First-principles data

| Formula | Symmetry | Functional | Density [g/cm^3] | Energy above the convex hull of competing phases [meV atom⁻¹] | Atomization energy per atom [eV atom⁻¹] |
|---|---|---|---|---|---|
| Cd8K16Te15 | C2 | r2SCAN+rVV10 | 3.89 | 31 | 2.60 |